DFT results

Calculations on one triplet O2 molecule in Na2Si2O5 in non-crystalline form (saddle-point configuration at the limiting constriction of one cell, centered 0.59 Å from the nearest atom of the unperturbed glass matrix, minimum contact distance 2.21 Å (O to O)) with r2SCAN+rVV10 (remark: a learned potential made the glass; bonds of the glass change; the search can miss sites where the gas takes an electron or reacts; a lower path may be missing) yield a Bader charge of the molecule of -0.25 e, a share of the free molecule's spin that stays on it of 0.89, a bond length in the molecule of 1.251 Å, a largest displacement of an atom of the glass of 1.96 Å and a strain energy of the glass of 1.11 eV.

Calculations on one triplet O2 molecule in amorphous GeO2 (at one cell's lowest site, centred 2.96 Å from the nearest atom of the undisturbed glass, closest contact O to O 2.95 Å, at rest) with r2SCAN+rVV10 (remark: a learned potential made the glass; the search can miss sites where the gas takes an electron or reacts) yield a Bader charge of the molecule of -0.02 e, a share of the free molecule's spin that stays on it of 0.99, a bond length in the molecule of 1.225 Å, a largest displacement of an atom of the glass of 0.05 Å and a strain energy of the glass of 0.00 eV.

Calculations on one triplet O2 molecule in borosilicate glass with an atomic ratio B:Si = 4:15 (modeled as Si30B8O72) (at one cell's bottleneck, in a ring of 7 Si, 3 B and 10 O atoms, centred 2.49 Å from the nearest atom of the undisturbed glass, closest contact O to O 2.65 Å, at the transition state) with r2SCAN+rVV10 (remark: the glass is a bond-switching model; the search can miss sites where the gas takes an electron or reacts) yield a Bader charge of the molecule of -0.02 e, a share of the free molecule's spin that stays on it of 0.99, a bond length in the molecule of 1.226 Å, a largest displacement of an atom of the glass of 0.26 Å and a strain energy of the glass of 0.11 eV.

Calculations on one triplet O2 molecule in ZrO2 in non-crystalline form (static, min.-energy site, 1 cell, d(center–nearest atom) = 2.18 Å in pristine glass, min. contact d(O···O) = 2.39 Å) with r2SCAN+rVV10 (remark: a learned potential made the glass; the search can miss sites where the gas takes an electron or reacts) yield a Bader charge of the molecule of -0.20 e, a share of the free molecule's spin that stays on it of 0.90, a bond length in the molecule of 1.241 Å, a largest displacement of an atom of the glass of 0.31 Å and a strain energy of the glass of 0.28 eV.

Calculations on one H2O molecule in GeSe2 in non-crystalline form (guest at the saddle point, in the migration bottleneck of one glass model, centred 1.84 Å from the nearest atom before gas insertion, tightest contact H to Se 2.30 Å) with r2SCAN+rVV10 (remark: a learned potential made the glass; a lower path may be missing) yield a Bader charge of the molecule of -0.08 e, a longest bond length in the molecule of 0.974 Å, a largest displacement of an atom of the glass of 1.39 Å and a strain energy of the glass of 0.39 eV.

Calculations on one triplet O2 molecule in Ga2O3 in non-crystalline form (static, min.-energy site, 1 cell, d(center–nearest atom) = 2.59 Å in pristine glass, min. contact d(O···O) = 2.58 Å) with r2SCAN+rVV10 (remark: a learned potential made the glass; the search can miss sites where the gas takes an electron or reacts) yield a Bader charge of the molecule of -0.07 e, a share of the free molecule's spin that stays on it of 0.97, a bond length in the molecule of 1.226 Å, a largest displacement of an atom of the glass of 0.17 Å and a strain energy of the glass of 0.05 eV.

With r2SCAN+rVV10, we obtain for one H2O molecule in TiSi2O6 in non-crystalline form (lowest-energy interstitial site of one cell, centre 2.14 Å from the nearest pristine host atom, shortest contact with the host O···Ti 2.24 Å, static configuration) (remark: a learned potential made the glass; bonds of the glass change) a Bader charge of the molecule of 0.04 e, a longest bond length in the molecule of 0.972 Å, a largest displacement of an atom of the glass of 0.61 Å and a strain energy of the glass of 0.51 eV.

With r2SCAN+rVV10, we obtain for one NO molecule in low-density SiO2 glass (at one cell's bottleneck, in a ring of 9 Si and 9 O atoms, centred 2.59 Å from the nearest atom of the undisturbed glass, closest contact O to O 2.72 Å, at the transition state) (remark: the glass is a bond-switching model; the search can miss sites where the gas takes an electron or reacts) a Bader charge of the molecule of -0.01 e, a share of the free molecule's spin that stays on it of 0.99, a bond length in the molecule of 1.164 Å, a largest displacement of an atom of the glass of 0.14 Å and a strain energy of the glass of 0.03 eV.